{"compound": "bare Cu(111) versus methylated amorphous SiO2 (a model of SiOCH), with 2.8 Si-CH3 and 1.4 OH per nm²", "system": "initial uptake of RuO4 after the inhibitor pivalic acid (100 Pa; a layer with a one-molecule gap in each cell wherever it stays), precursor at 10 Pa", "method": "transition-state theory on optB88-vdW//r²SCAN+rVV10 (no better than guessing on published processes)", "remark": "r2SCAN+rVV10 missed its lab check on sticking probabilities; first steps on ideal surfaces, not a film's selectivity; one patch of a glass that a learned potential made; the slab may have a lower form; this approach missed its lab check on selectivity; uptake on Cu(111) is rough; uptake on SiOCH may be too low", "lg of the substrate-to-substrate uptake rate ratio, Cu(111) divided by SiOCH, T = 150 °C": 12.0, "lg of the substrate-to-substrate uptake rate ratio, Cu(111) divided by SiOCH, T = 250 °C": 10.5, "lg of the substrate-to-substrate uptake rate ratio, Cu(111) divided by SiOCH, T = 350 °C": 9.5}